Simulation summary

| crystal | space group | method | result |
|---|---|---|---|
| LiMg2Ga3 | P63/mmc | r²SCAN | magnetic moment per atom 0.00 μ_B/atom |
| NaGeAs | P6_3mc, hexagonal | r²SCAN | E_f -0.36 eV atom⁻¹ |